Within transition-state theory on rev-vdW-DF2//r2SCAN+rVV10, the reaction Y-O-H* + SiH(NMe2)3 → Y-O-SiH(NMe2)2* + HNMe2 (next cycle's ligand exchange; following O-H* + YCp3 → O-Y(C5H5)2* + CpH and then O-Y(C5H5)2* + H2O → O-Y(C5H5)(OH)* + CpH and then O-Y(C5H5)(OH)* + H2O → O-Y(OH)2* + CpH; the grafted Y is bonded to three O and one OH of the surface) on α-cristobalite SiO2(101) with a single-silanol surface concentration of 4.9 × 10¹⁴ cm⁻² (lateral cell size 1.63 nm²) (remark: r2SCAN+rVV10 missed its lab check on barriers; a barrierless path may exist; a higher saddle may lie on the way; a surface group had already gained or lost an atom, unlike in the equation; the reference surface relaxed to a lower form; the starting fragment isn't quite the equation's) is found to have a base-10 logarithm of the forward reaction rate constant (s⁻¹) from the adsorbed complex at 100 °C of -3.0, a base-10 logarithm of the forward reaction rate constant (s⁻¹) from the adsorbed complex at 200 °C of 0.0, a base-10 logarithm of the forward reaction rate constant (s⁻¹) from the adsorbed complex at 300 °C of 2.0 and a base-10 logarithm of the forward reaction rate constant (s⁻¹) from the adsorbed complex at 400 °C of 3.3.